Calculated properties

Cu4Zn3 (R-3), Ga substituting for Zn, 1 in 12
functional: DFT (r2SCAN)
N(E) within ~0.4 eV of E_F: 0.254 states/eV per atom

Ba3Au4 (R-3), Pt at the Au position (site 1 of 3), 1-in-16 replacement
functional: vdW-DF3-opt1
N(E) within ~0.4 eV of E_F: 0.517 states/eV per atom